DFT results

compound & symmetry & system & functional & result \\
\hline
HfZrTi2N4 & R-3m & (11-20) surface, 6.2 Å film & BLYP & E$_{vac}$ − E$_{F}$ 2.4 eV \\
Fe$_{8}$Co$_{5}$Ni$_{3}$ & P4mm & - & HSE06 & DOS within ~0.4 eV of E$_{F}$ 0.275 states/eV per atom; DOS spin polarization near E$_{F}$ -15.69 %; largest local magnetic moment (spin contribution) 3.434 Bohr magnetons \\
YRhZn & P31m & neutral Rh-on-Y antisite, 27-atom cell & r2SCAN & DOS within ~0.4 eV of E$_{F}$ 0.461 states/eV per atom \\
HgZnO2 & I-42d & Ag substituting for Hg, 1 in 8 & HSE06 & calculated maximum gap around the Fermi energy 0.470 eV; calculated HOMO-LUMO energy gap ΔE$_{HL}$ 0.470 eV; total spin moment per cell 1 Bohr magnetons; largest local magnetic moment (spin contribution) 0.383 Bohr magnetons \\